First-principles data

r2SCAN+rVV10 predicts that U2Y3O10 (C2/m, No. 12) has a rigidity modulus of 81 GPa and a tensile modulus of 215 GPa.